DFT results

| Compound | System | Theory | Remark | Energy relative to AbC AccA stacking [meV per unit cell] | Interlayer spacing d (between the facing atomic planes) [Å] |
|---|---|---|---|---|---|
| a bilayer of GaSe-type GaInS2 (S-In-Ga-S from the bottom) on SnSe2 in AbC BaaB stacking | sites lettered from the bottom, anions in capitals, strained to a common lattice | optB86b-vdW | not checked against measurements; sensitive to the choice of valence shells | 5.18 | 3.054 |